Calculated properties

* GaAlAs2 (P-4m2) with Cd on 6.25% of the Al sites (6.8×10²⁰ cm⁻³), ordered alloy, periodic array of neutral dopants, at the undoped r2SCAN lattice, no spin-orbit coupling: r2SCAN meta-GGA (remark: not checked against measurements) Fermi level below the valence band edge 0.164 eV, Fermi level below the conduction band edge 1.531 eV
* GaP (F-43m) with Be on 3.12% of the Ga sites (7.7×10²⁰ cm⁻³), periodic array of neutral dopants, at the undoped r2SCAN lattice, no spin-orbit coupling: TASK on r2SCAN geometries (remark: not checked against measurements) Fermi level below the valence band edge (undoped host with as many holes in rigid bands) 0.229 eV, density of states at the Fermi level (undoped host with as many holes in rigid bands) 5.2e+21 per eV per cm³
* cubic BN (F-43m) with C/(C+N) = 3.12% (2.7×10²¹ cm⁻³), periodic doping, neutral charge state, lattice vectors held at pristine r2SCAN values, -43m symmetry at the dopant, SOC off: HSE06 on r2SCAN geometries (remark: not checked against measurements; another form is close in energy, and other methods may prefer it) Fermi level below the valence band edge 0.275 eV, Fermi level below the conduction band edge 5.718 eV
* sodium-doped CdTe (F-43m) with a dopant concentration of 4.5×10²⁰ atoms/cm³ (3.12% of the cadmium replaced), non-SOC calculation, ordered array of charge-neutral dopants, undoped r2SCAN+rVV10 cell parameters: r2SCAN meta-GGA (remark: not checked against measurements) Fermi level below the valence band edge 0.117 eV, Fermi level below the conduction band edge 1.377 eV
* Si3Ge (P-4m2) with Tl on 12.5% of the Ge sites (1.5×10²¹ cm⁻³), ordered alloy, periodic array of neutral dopants, at the undoped r2SCAN lattice, no spin-orbit coupling: TASK on r2SCAN geometries (remark: not checked against measurements) Fermi level below the valence band edge (undoped host with as many holes in jellium) 0.478 eV
* P-4m2 phase of GaAlAs$_2$ in which zinc substitutes for 12.5% of the aluminum atoms (1.4×10²¹ dopants per cm³), atomically ordered alloy, neutral dopants on a regular lattice, r2SCAN cell of the dopant-free crystal, SOC off: LAK on r2SCAN geometries (remark: not checked against measurements) Fermi level below the valence band edge (undoped host with as many holes in jellium) 0.284 eV
* 2H-MoS$_2$ (P63/mmc) substitutionally doped with vanadium to 5.8×10²⁰ cm⁻³ (3.12% of the molybdenum sites), bulk layered material, ordered neutral dopants, lattice constants fixed at pristine r2SCAN+rVV10 values, SOC neglected: TASK on r2SCAN+rVV10 geometries (remark: not checked against measurements) Fermi level below the valence band edge 0.301 eV, Fermi level below the conduction band edge 1.477 eV
* AlAs (F-43m) with Be on 1.56% of the Al sites (3.4×10²⁰ cm⁻³), periodic array of neutral dopants, at the undoped r2SCAN lattice, no spin-orbit coupling: r2SCAN meta-GGA (remark: not checked against measurements) Fermi level below the valence band edge 0.090 eV, Fermi level below the conduction band edge 1.879 eV
* P-4m2 phase of InAlP$_2$ in which cadmium substitutes for 12.5% of the indium atoms (1.4×10²¹ dopants per cm³), atomically ordered alloy, neutral dopants on a regular lattice, r2SCAN cell of the dopant-free crystal, SOC off: r2SCAN meta-GGA (remark: not checked against measurements) Fermi level below the valence band edge (undoped host with as many holes in jellium) 0.294 eV
* 2H-WS$_2$ (P63/mmc) substitutionally doped with vanadium to 5.7×10²⁰ cm⁻³ (3.12% of the tungsten sites), bulk layered material, ordered neutral dopants, lattice constants fixed at pristine r2SCAN+rVV10 values, SOC neglected: HSE06 on r2SCAN+rVV10 geometries (remark: not checked against measurements) Fermi level below the valence band edge 0.352 eV, Fermi level below the conduction band edge 1.834 eV
* InSb (F-43m) with Ge on 6.25% of the Sb sites (9.0×10²⁰ cm⁻³), periodic array of neutral dopants, at the undoped r2SCAN+rVV10 lattice, no spin-orbit coupling: r2SCAN meta-GGA (remark: not checked against measurements) Fermi level below the valence band edge 0.298 eV, Fermi level below the conduction band edge 0.350 eV
* silicon-doped AlSb (F-43m) with a dopant concentration of 2.7×10²⁰ atoms/cm³ (1.56% of the antimony replaced), non-SOC calculation, ordered array of charge-neutral dopants, undoped r2SCAN+rVV10 cell parameters: TASK on r2SCAN geometries (remark: not checked against measurements) Fermi level below the valence band edge 0.113 eV, Fermi level below the conduction band edge 2.170 eV
* AlSb (F-43m) with C on 3.12% of the Sb sites (5.4×10²⁰ cm⁻³), periodic array of neutral dopants, at the undoped r2SCAN+rVV10 lattice, no spin-orbit coupling: HSE06 on r2SCAN geometries (remark: not checked against measurements) Fermi level below the valence band edge (undoped host with as many holes in rigid bands) 0.177 eV, density of states at the Fermi level (undoped host with as many holes in rigid bands) 4.6e+21 per eV per cm³
* phosphorus-doped ZnTe (F-43m) with a dopant concentration of 2.8×10²⁰ atoms/cm³ (1.56% of the tellurium replaced), non-SOC calculation, ordered array of charge-neutral dopants, undoped r2SCAN+rVV10 cell parameters: LAK on r2SCAN geometries (remark: not checked against measurements) Fermi level below the valence band edge (undoped host with as many holes in rigid bands) 0.102 eV, density of states at the Fermi level (undoped host with as many holes in rigid bands) 4.2e+21 per eV per cm³
* magnesium-doped InSb (F-43m) with a dopant concentration of 9.0×10²⁰ atoms/cm³ (6.25% of the indium replaced), non-SOC calculation, ordered array of charge-neutral dopants, undoped r2SCAN+rVV10 cell parameters: TASK on r2SCAN geometries (remark: not checked against measurements) Fermi level below the valence band edge (undoped host with as many holes in rigid bands) 0.324 eV, density of states at the Fermi level (undoped host with as many holes in rigid bands) 4.6e+21 per eV per cm³
* SiGe (F-43m) with a substitutional cadmium concentration of 1.5×10²¹ cm⁻³ (6.25% of the silicon sublattice), atomically ordered alloy, neutral dopants on a regular lattice, r2SCAN cell of the dopant-free crystal, SOC off: TASK on r2SCAN geometries (remark: not checked against measurements) Fermi level below the valence band edge (undoped host with as many holes in jellium) 0.739 eV
* vanadium-doped SiGe (F-43m) with a dopant concentration of 7.3×10²⁰ atoms/cm³ (3.12% of the silicon replaced), atomically ordered alloy, neutral dopants on a regular lattice, r2SCAN cell of the dopant-free crystal, SOC off: HSE06 on r2SCAN geometries (remark: not checked against measurements) Fermi level below the valence band edge (undoped host with as many holes in rigid bands) 0.291 eV, density of states at the Fermi level (undoped host with as many holes in rigid bands) 4e+21 per eV per cm³
* Ge (Fd-3m) with Cd on 3.12% of the Ge sites (1.4×10²¹ cm⁻³), periodic array of neutral dopants, at the undoped r2SCAN lattice, no spin-orbit coupling, conduction band edge taken at L: r2SCAN meta-GGA (remark: not checked against measurements) Fermi level below the valence band edge (undoped host with as many holes in rigid bands) 0.729 eV, density of states at the Fermi level (undoped host with as many holes in rigid bands) 6.9e+21 per eV per cm³